Simulation summary

cubic CoHfMnNb (F-43m, cubic) | PBEsol | bulk modulus B: 200 GPa
monoclinic O6ScSr2Zr (P2_1/c, monoclinic) | MACE-MPA-0 (machine-learned potential) | bulk modulus B: 122 GPa
cubic Al2CTi6 (Fm-3m, cubic) | SevenNet-l3i5 (machine-learned potential) | bulk modulus B: 120 GPa
tetragonal Ag2BeCl4 (I-42m, tetragonal) | PET-OMAD-S (machine-learned potential) | bulk modulus B: 20 GPa
orthorhombic Ga4LuNi2Sc (Amm2, orthorhombic) | PET-OMat-S (machine-learned potential) | bulk modulus B: 100 GPa
MgCdZn3Te5 (Imm2) | PET-MAD-S 1.6 (machine-learned potential) | bulk modulus B: 42 GPa
orthorhombic AgAuIn4Yb2 (Amm2, orthorhombic) | r2SCAN | bulk modulus B: 66 GPa
tetragonal AgInMg2Se4 (I-42m, tetragonal) | PET-MAD-S 1.6 (machine-learned potential) | bulk modulus B: 47 GPa
hexagonal LaSi3Ta (P6_3/mmc, hexagonal) | PET-OMAD-S (machine-learned potential) | bulk modulus B: 124 GPa
rhombohedral OTi12Zr6 (R-3m, rhombohedral) | PBEsol | bulk modulus B: 114 GPa
PdAu6In2 (C2/m) | SevenNet-l3i5 (machine-learned potential) | bulk modulus B: 115 GPa
monoclinic Ge3Pb5Sc4 (Cm, monoclinic) | PET-MAD-S 1.6 (machine-learned potential) | bulk modulus B: 64 GPa